First-principles data

Formula; Case; Method; Remark; Result
pristine MgO(100); ordered monolayer of the alcohol C10H5F17O (R-OH → RO* + H*, R = 1H,1H,2H,2H-perfluorodecyl, H* on a surface anion), molecular coverage 2.84 nm⁻², 1 per periodic cell; rev-vdW-DF2; protons moved, so the layer isn't quite the equation's product; "tail gauche bond count 1 per cell; mean count of surface attachment bonds 1 per molecule; O_ads–Mg_surf bond distance 2.20 Å"
pristine RuAl(110); ordered monolayer of the thiol C6H5F9S (R-SH → RS* + ½ H2, R = 1H,1H,2H,2H-perfluorohexyl), molecular coverage 3.19 nm⁻², 2 per periodic cell; rev-vdW-DF2; r2SCAN+rVV10's magnetism here may be an artefact; "tail gauche bond count 0 per cell; mean count of surface attachment bonds 2 per molecule; mean bond length between adsorbate S and surface Ru 2.33 Å"
bare Au(111) substrate; ordered monolayer of the alkyne C14H26 (R-C≡CH → RCC* + ½ H2, R = dodecyl), molecular coverage 5.49 nm⁻², 2 per periodic cell; rev-vdW-DF2; without the herringbone reconstruction; "tail gauche bond count 0 per cell; mean count of surface attachment bonds 2.5 per molecule; mean bond length between adsorbate C and surface Au 2.25 Å"
bare Ni(111); ordered monolayer of the phosphonic acid C10H6F17O3P (R-PO(OH)2 → RPO3H* + ½ H2, R = 1H,1H,2H,2H-perfluorodecyl), 2.75 molecules per nm², 1 per cell; rev-vdW-DF2; -; "tail gauche bond count 0 per cell; mean count of surface attachment bonds 3 per molecule; mean bond length between adsorbate O and surface Ni 2.04 Å"
adsorbate-free wurtzite-structure ZnO(10-10); ordered monolayer of the phosphonic acid C11H25O3P (R-PO(OH)2 → RPO3H* + H*, R = undecyl, H* on a surface anion), molecular coverage 2.98 nm⁻², 1 per periodic cell; rev-vdW-DF2; -; "tail gauche bond count 0 per cell; mean count of surface attachment bonds 2 per molecule; mean bond length between adsorbate O and surface Zn 1.96 Å"
pristine AlN(10-10); ordered monolayer of the amine C18H39N (R-NH2 → RNH2*, R = octadecyl), molecular coverage 2.59 nm⁻², 2 per periodic cell; rev-vdW-DF2; protons moved, so the layer isn't quite the equation's product; "tail gauche bond count 0 per cell; mean count of surface attachment bonds 1.5 per molecule; mean bond length between adsorbate N and surface Al 1.99 Å"
bare Rh(111) substrate; ordered monolayer of the alcohol C12H26O (R-OH → RO* + ½ H2, R = dodecyl), molecular coverage 5.36 nm⁻², 1 per periodic cell; rev-vdW-DF2; -; "tail gauche bond count 0 per cell; mean count of surface attachment bonds 2 per molecule; mean bond length between adsorbate O and surface Rh 2.12 Å"
uncoated hexagonal La2O3 (0001); ordered monolayer of the alcohol C4H10O (R-OH → RO* + H*, R = butyl, H* on a surface anion), molecular coverage 3.74 nm⁻², 2 per periodic cell; rev-vdW-DF2; includes a rearrangement of the surface; "tail gauche bond count 0 per cell; mean count of surface attachment bonds 3 per molecule; mean bond length between adsorbate O and surface La 2.67 Å"
pristine GaN(10-10); ordered monolayer of the thiol C10H5F17S (R-SH → RS* + H*, R = 1H,1H,2H,2H-perfluorodecyl, H* on a surface anion), molecular coverage 2.03 nm⁻², 1 per periodic cell; rev-vdW-DF2; -; "tail gauche bond count 0 per cell; mean count of surface attachment bonds 1 per molecule; S_ads–Ga_surf bond distance 2.25 Å"
bare Ir(111) substrate; ordered monolayer of the carboxylic acid C11H5F17O2 (R-COOH → RCOO* + ½ H2, R = 1H,1H,2H,2H-perfluorodecyl), molecular coverage 2.62 nm⁻², 1 per periodic cell; rev-vdW-DF2; -; "tail gauche bond count 0 per cell; mean count of surface attachment bonds 2 per molecule; mean bond length between adsorbate O and surface Ir 2.10 Å"
bare Ag(111); ordered monolayer of the carboxylic acid C11H5F17O2 (R-COOH → RCOO* + ½ H2, R = 1H,1H,2H,2H-perfluorodecyl), 2.32 molecules per nm², 1 per cell; rev-vdW-DF2; -; "tail gauche bond count 1 per cell; mean count of surface attachment bonds 2 per molecule; mean bond length between adsorbate O and surface Ag 2.29 Å"
clean rutile SnO2(110) slab; ordered monolayer of the carboxylic acid C19H38O2 (R-COOH → RCOO* + H*, R = octadecyl, H* on a surface anion), molecular coverage 2.33 nm⁻², 1 per periodic cell; rev-vdW-DF2; sensitive to the slab's thickness; "tail gauche bond count 0 per cell; mean count of surface attachment bonds 2 per molecule; mean bond length between adsorbate O and surface Sn 2.17 Å"